We ran r2SCAN on the Ti_Al-F_i pair in copper dialuminide (I4/mcm) (θ-phase supercell with 96 lattice sites) and found that its Ti–F separation in the most stable configuration found is 3.93 Å. When the precursor complex for the gas-phase TiF4 + SiF2 → Ti(SiF3)F3 insertion (multiplicity = 1) is calculated with ωB97X-D3(BJ), the Ti-F bond length (bond that breaks during the reaction) is 1.92 Å, the Mayer bond order of the Ti–F bond broken in the reaction is 0.50, the r_Ti–Si (bond formed during the reaction) is 3.09 Å, the Mayer bond order of the Ti–Si bond formed in the reaction is 0.03, the r_Si–F (bond formed during the reaction) is 1.96 Å and the Mayer bond order of the Si–F bond formed in the reaction is 0.43. We ran ωB97X-D3(BJ) on the gas-phase abstraction pathway from TiF4 + H to TiF3 + HF and found that its Ti–F interatomic distance for the bond that reacts in the first reactant is 1.74 Å, its Mayer bond order of the reacting Ti-F bond in the first reactant is 0.98 and its Hirshfeld charge of Ti in the first reactant is 0.84 e. We ran ωB97X-D3(BJ) on the transition state of the gas-phase ligand exchange TiF4 + Si2H6 → TiHF3 + SiH3SiH2F (singlet path) and found that its bond-breaking Ti···F distance is 1.99 Å, its Mayer bond order for the Ti-F bond being cleaved is 0.41, its bond-breaking Si···H distance is 1.70 Å, its Mayer bond order for the Si-H bond being cleaved is 0.44, its bond-forming Ti···H distance is 1.78 Å and its Mayer bond order (MBO) of the Ti–H bond being formed is 0.52.